Simulation summary

compound, space group, theory, remark, result, lab value
TaNbP₂, Imm2, r²SCAN, -, mean net atomic charge of Ta from Bader analysis 1.33 e; mean net atomic charge of Nb from Bader analysis 1.24 e; mean net atomic charge of P from Bader analysis -1.28 e, -
Cu₂O(AsO₄), Pnnm, HSE06, -, theoretical energy gap 0.3 eV, -
YMgAu₆, C2/m, r²SCAN, -, imaginary part of the dielectric constant due to interband transitions at 3 eV 7.2; imaginary part of the dielectric constant due to interband transitions at 5 eV 5.9, -
Rh3Zn5, I4/mmm, r²SCAN, -, number of electrons in occupied 4d states per Rh atom 8.8; occupied Rh 4d band center relative to the Fermi level -2.37 eV; number of electrons in occupied 3d states per Zn atom 10; occupied Zn 3d band center relative to the Fermi level -7.44 eV, -
Sc₄P₃S, Cmmm, r²SCAN, -, g(EF) 0.22 per eV per atom, -
Co2Ni13, P-1, r²SCAN, -, formation enthalpy 0.0 eV atom⁻¹, -
YAg5Al7, Imm2, r²SCAN, -, imaginary part of the dielectric constant due to interband transitions at 0.5 eV 69; imaginary part of the dielectric constant due to interband transitions at 0.75 eV 47; imaginary part of the dielectric constant due to interband transitions at 1 eV 32; imaginary part of the dielectric constant due to interband transitions at 1.25 eV 31; imaginary part of the dielectric constant due to interband transitions at 1.5 eV 30; imaginary part of the dielectric constant due to interband transitions at 2 eV 31, -
Ir₂VSi, P4/mmm, r²SCAN, -, theoretical energy gap 0.0 eV, -
Tl₂UTe₂Br₂, P-1, r2SCAN+rVV10 shifted to the HSE06 gap, -, theoretical E_onset − Eg 0.05 eV; energy at which direct absorption first reaches 10 per micrometre 2.32 eV; α at 589 nm (direct transitions only) 3.3 per μm; theoretical maximum power conversion efficiency of a 0.5 μm thick solar cell from direct absorption 29.9 %, -
MgFe6Sn6, P6/mmm, r²SCAN, -, imaginary part of the dielectric constant due to interband transitions at 0.5 eV 58; imaginary part of the dielectric constant due to interband transitions at 0.75 eV 42; imaginary part of the dielectric constant due to interband transitions at 1 eV 40; imaginary part of the dielectric constant due to interband transitions at 1.25 eV 38; imaginary part of the dielectric constant due to interband transitions at 1.5 eV 27; imaginary part of the dielectric constant due to interband transitions at 2 eV 23, -
CsTaOCl₄, C2, r2SCAN+rVV10 shifted to the HSE06 gap, -, energy at which direct absorption first reaches 1 per micrometre 4.40 eV; theoretical E_onset − Eg 0.15 eV; energy at which direct absorption first reaches 10 per micrometre 4.47 eV; α at 589 nm (direct transitions only) 0.00 per μm; theoretical maximum power conversion efficiency of a 0.5 μm thick solar cell from direct absorption 0.0 %, -
tetragonal zinc fluoride, -, r²SCAN, -, theoretical Eg^dir 4.28 eV, band gap = 7.0 eV
Y₂Mn₂B₂C, C2/m, r²SCAN, -, reflectivity at 450 nm 45 %; reflectivity at 550 nm 45 %; reflectivity at 633 nm 45 %; reflectivity at 650 nm 45 %, -
LiCu6Al, P-6m2, r²SCAN, -, mean net atomic charge of Li from Bader analysis 0.84 e; mean net atomic charge of Cu from Bader analysis -0.42 e; mean net atomic charge of Al from Bader analysis 1.66 e, -
Ca₅Ag₂Sb, I4/mcm, r²SCAN, -, ρλ along the worst axis 40.2 ×10⁻¹⁶ Ω m²; transport spin polarisation 23 %, -
Co₃RuIr₁₂, P4/mmm, r²SCAN, -, formation enthalpy 0.0 eV atom⁻¹, -
Y₅NiAu₄, P4/mmm, r²SCAN, "metallic, and in good metals electrons carry most of the heat", ratio of bulk to shear moduli (K/G) 2.86; longitudinal wave speed cL 3.78 km s⁻¹; speed of sound (transverse waves) 1.85 km s⁻¹; average elastic wave velocity vm 2.07 km s⁻¹; Debye temperature 219 K; κ_min 0.52 W m⁻¹ K⁻¹, -
YSnGe, Cmcm, r²SCAN, -, g(EF) 0.40 per eV per atom, -
MgRh2PdC, P4/mmm, r²SCAN, -, real part of the dielectric function at 633 nm -4.4; imaginary permittivity ε″ at 633 nm 23, -
Na₂CuV₂O₄F₆·2H₂O, P2₁/c, r²SCAN, -, minimum O–H interatomic distance 0.98 angstrom; minimum V–O interatomic distance 1.60 angstrom; minimum V–F interatomic distance 1.86 angstrom; minimum Cu–O interatomic distance 1.93 angstrom; minimum Na–F interatomic distance 2.24 angstrom, -
La₈As₄P₃S, R-3m, r2SCAN+rVV10, -, shear modulus 46.5 GPa; elastic modulus 116 GPa; transverse contraction ratio 0.25; ρ 5.65 g cm⁻³; bulk modulus −V(∂P/∂V) 76.2 GPa; universal elastic anisotropy (AU) 0.80, -
Fe₅Ni₆Ga, Immm, r²SCAN, -, log-log slope of magnetic moment versus volume 0.60; bulk modulus −V(∂P/∂V) 185 GPa, -
Ti2Co3Ni, R-3m, r²SCAN, -, g(EF) 0.85 per eV per atom, -
NbOBr2, C2, r2SCAN+rVV10, -, ratio of bulk to shear moduli (K/G) 1.42; longitudinal wave speed cL 3.61 km s⁻¹; speed of sound (transverse waves) 2.18 km s⁻¹; average elastic wave velocity vm 2.41 km s⁻¹; Debye temperature 253 K; κ_min 0.55 W m⁻¹ K⁻¹, -